formula	symmetry	system	functional	remark	result
HZO	Pc	W-for-Hf substitution (W_Hf), total magnetic moment 1 μB for q = -5 and 0 μB for q = -6	HSE	one charge is never the lowest (negative U); the same atoms are lower as another defect; an unsure charge correction	mass-weighted displacement ΔQ between charge states -5 and -6 6.63 amu^½ Å; largest atom displacement on changing charge state, -5/-6 0.48 Å
chlorine-passivated (2×1) reconstruction of the silicon (001) surface, outside the reaction site	-	reaction C2H4(g) → C2H4* (addition to dangling bonds; one C atom bonds to each site) at the two atoms of one dimer (bare Ge and bare Ge), 2.36 nm² simulation cell	transition-state theory on ωB97M-V//r²SCAN+rVV10 with a CCSD(T) cluster correction	r2SCAN+rVV10 missed its lab check on barriers	log10[k(1000 °C)/s⁻¹], starting from the adsorbed state 10.9
w-AlN(0001) capacitor (Au(111) electrodes, shorted, V = 0)	-	8 cation planes thick, fcc Au strained to fit the film, abrupt single-domain model, at the interface that the polarization points toward	r²SCAN+rVV10	not checked against measurements; the electrode is strained by up to 6.6%	interface distance d from the film's terminal cations to the electrode's first atomic layer 2.23 Å; corrugation of the electrode plane nearest the film 0.00 Å; areal charge density σ of the nearer electrode half from Bader analysis -6.05 e/nm²; average Bader charge of the film's outermost N atoms -2.38 e; Δz_max of the film's N beyond its outermost cations -0.62 Å
A15 triniobium aluminide	-	-	rev-vdW-DF2	-	d_min(Al-Nb) 2.892 Å; d_min(Nb-Nb) 2.587 Å
the reaction CH3O* → HCHO* + H* on Co/Si-terminated CoSi(100)	-	-	harmonic transition-state theory on optB88-vdW//rev-vdW-DF2	the same calculation in rev-vdW-DF2 missed its lab check on barriers	log10 of the rate constant of the forward reaction in s⁻¹ at 200 °C 5.3; log10 of the rate constant of the forward reaction in s⁻¹ at 300 °C 6.5; log10 of the rate constant of the forward reaction in s⁻¹ at 400 °C 7.4; lg(k_rev/s⁻¹) at 300 °C, site-normalised, unit coverages 10.7
surface-hydroxylated (0001) α-Al₂O₃ (areal density of bridging OH = 15.3 nm⁻²)	-	Cl atom (bonded to Al; accepting 2 H bonds from O; one of 2 alike) of intact adsorbed AlMeCl2, surface concentration Γ = 0.73 nm⁻²	r²SCAN ΔSCF on r²SCAN+rVV10 geometries	its lab check passed, but had no case like this	chlorine 2p3/2 ionisation energy referred to the adsorbate-free surface's vacuum level after calibration against a single measured line 203.42 eV
amorphous 2:1:2 indium-gallium-zinc oxide	-	O atom (bonded to 1 In and 2 Zn; to 1 In and 3 Zn without the defect; 2.87 Å from the defect) at interstitial H (charge -1; as H on metal; nearest metals Zn at 1.6 Å, In at 2.1 Å, Zn at 2.5 Å, Ga at 2.5 Å and Zn at 3.2 Å)	HSE06 on r²SCAN geometries	such values missed their lab check; a learned potential made the glass; usually not the lowest form at this charge; includes a lasting rearrangement of the glass; the sign means little, as η is near 1	electric quadrupole coupling constant C_Q of the O-17 nucleus -3.00 MHz
Mo adatom on pseudomorphic 2 ML Co/Cu(100)	-	-	GGA-PBEsol	the same calculation in r2SCAN+rVV10 missed its lab check on metal adatoms; functionals disagree on its spin; the added element's arrangement is assumed	E_ads (vs. isolated atom, negative = bound) -5.257 eV
α-quartz silica	-	Ga-for-Si substitution (Ga_Si)	r²SCAN	-	Bader charge of the Ga atom in charge state -1 2.04 e
zinc blende Al0.83Sc0.17N with Ga on 8.33% of the cation sites	-	stress-free, one quasi-random Al36Sc8Ga4N48 cell	HSE06 on r²SCAN+rVV10 geometries	not checked against measurements	valence band offset relative to the wurtzite phase (anion-aligned) -0.17 eV; CBM offset from the wurtzite phase with alignment at the anions -0.95 eV
nickel monosilicide	Pnma	Al-for-Si substitution (Al_Si)	GGA-PBEsol	not checked against measurements	defect formation energy relative to the lowest-energy Al site at the Ni-rich limit where a native defect becomes spontaneous 0.00 eV; defect formation energy relative to the lowest-energy Al site at the Si-rich limit where a native defect becomes spontaneous 0.46 eV; formation energy relative to the most stable Al site, at the midpoint of the chemical potential range 0.00 eV
Sr + Cs system (two neutral atoms in free space)	-	lowest-energy electronic state found	scalar-relativistic r²SCAN	-	HOMO energy at 0.8 Å -2.76 eV; HOMO energy at 0.9 Å -2.69 eV; HOMO energy at 1 Å -2.71 eV; HOMO energy at 1.1 Å -2.86 eV; HOMO energy at 1.2 Å -2.63 eV; HOMO energy at 1.3 Å -2.85 eV